Simulation summary

[derived from perturbation theory for the dielectric response (r2SCAN)] KSn2SbTe4 in C2/m: highest principal index of refraction = 5.02, mean Born dynamical charge on Sb = 7.55 e
[derived from perturbation theory for the dielectric response (r2SCAN)] NaPb2SbTe4 in Cmmm: highest principal index of refraction = 4.50, mean Born dynamical charge on Sb = 5.27 e
[derived from perturbation theory for the dielectric response (r2SCAN)] LiBiSn2Te4 in C2/m: highest principal index of refraction = 6.16, mean Born dynamical charge on Bi = 9.05 e
[derived from perturbation theory for the dielectric response (r2SCAN)] KPb2SbTe4 in P63/mmc: highest principal index of refraction = 4.38, mean Born dynamical charge on Sb = 6.64 e
[derived from perturbation theory for the dielectric response (r2SCAN)] HfS2 in Pnma: highest principal index of refraction = 3.05, maximum principal-axis Born charge Z* for Hf = 6.76 e
[derived from perturbation theory for the dielectric response (r2SCAN)] Ta3O7F in Amm2: highest principal index of refraction = 2.32, maximum principal-axis Born charge Z* for Ta = 9.79 e
[derived from perturbation theory for the dielectric response (r2SCAN)] K2NiP2 in Cmcm: highest principal index of refraction = 3.29, mean Born dynamical charge on Ni = -0.43 e
[derived from perturbation theory for the dielectric response (r2SCAN)] RbAgSb2Te4 in R-3m: highest principal index of refraction = 4.78, mean Born dynamical charge on Sb = 5.72 e
[derived from perturbation theory for the dielectric response (r2SCAN)] HfCl4 in P2/c: highest principal index of refraction = 1.84, maximum principal-axis Born charge Z* for Hf = 4.80 e
[derived from perturbation theory for the dielectric response (r2SCAN)] Pb3Po2Se in P-3m1: highest principal index of refraction = 5.32, mean Born dynamical charge on Pb = 5.94 e
[derived from perturbation theory for the dielectric response (r2SCAN)] MoO3 in C2: highest principal index of refraction = 2.67, maximum principal-axis Born charge Z* for Mo = 10.75 e
[derived from perturbation theory for the dielectric response (r2SCAN)] KPb3SbTe5 in C2/m: highest principal index of refraction = 4.45, mean Born dynamical charge on Sb = 7.05 e
[derived from perturbation theory for the dielectric response (r2SCAN)] ordered Ta0.5Nb0.5OCl2 in Cm: highest principal index of refraction = 2.42, maximum principal-axis Born charge Z* for Nb = 10.07 e
[derived from perturbation theory for the dielectric response (r2SCAN)] altaite (PbTe): highest principal index of refraction = 4.84, mean Born dynamical charge on Pb = 5.77 e
[derived from perturbation theory for the dielectric response (r2SCAN)] Zr5Ti9S28 in C2/m: highest principal index of refraction = 3.87, maximum principal-axis Born charge Z* for Zr = 8.37 e
[derived from perturbation theory for the dielectric response (r2SCAN)] NbO2F in P4/mmm: highest principal index of refraction = 2.45, maximum principal-axis Born charge Z* for Nb = 11.20 e
[derived from perturbation theory for the dielectric response (r2SCAN)] BaNbO2N in Pmc21: highest principal index of refraction = 2.52, maximum principal-axis Born charge Z* for Nb = 7.17 e
[derived from perturbation theory for the dielectric response (r2SCAN)] MgSnS2 in I41/amd: highest principal index of refraction = 4.51, mean Born dynamical charge on Sn = 5.19 e
[derived from perturbation theory for the dielectric response (r2SCAN)] ScTaS4 in P2/m: highest principal index of refraction = 3.87, maximum principal-axis Born charge Z* for Sc = 5.97 e
[derived from perturbation theory for the dielectric response (r2SCAN)] InSiTe3 in R-3: highest principal index of refraction = 3.50, mean Born dynamical charge on In = 3.68 e
[derived from perturbation theory for the dielectric response (r2SCAN)] PbBi2Po2Te2 in R-3m: highest principal index of refraction = 5.85, mean Born dynamical charge on Pb = 6.26 e
[derived from perturbation theory for the dielectric response (r2SCAN)] SnS2 in Pnnm: highest principal index of refraction = 3.26, mean Born dynamical charge on Sn = 4.83 e
[derived from perturbation theory for the dielectric response (r2SCAN)] Bi2Se3 in C2/m: highest principal index of refraction = 4.13, mean Born dynamical charge on Bi = 4.39 e
[derived from perturbation theory for the dielectric response (r2SCAN)] Pd3Sc2Te3 in Imm2: highest principal index of refraction = 3.91, mean Born dynamical charge on Pd = -1.15 e
[derived from perturbation theory for the dielectric response (r2SCAN)] MoSe2 in P31m: highest principal index of refraction = 4.78, mean Born dynamical charge on Mo = -1.88 e
[derived from perturbation theory for the dielectric response (r2SCAN)] Ba2HfTe2Se2 in Pnma: highest principal index of refraction = 2.48, maximum principal-axis Born charge Z* for Hf = 2.93 e
[derived from perturbation theory for the dielectric response (r2SCAN)] TlTaOI4 in C2/m: highest principal index of refraction = 2.90, maximum principal-axis Born charge Z* for Ta = 9.85 e
[derived from perturbation theory for the dielectric response (r2SCAN)] R-Nb2O5 in C2/m: highest principal index of refraction = 2.23, maximum principal-axis Born charge Z* for Nb = 7.40 e
[derived from perturbation theory for the dielectric response (r2SCAN)] ZrSnF6 in P2/c: highest principal index of refraction = 1.79, maximum principal-axis Born charge Z* for Zr = 5.49 e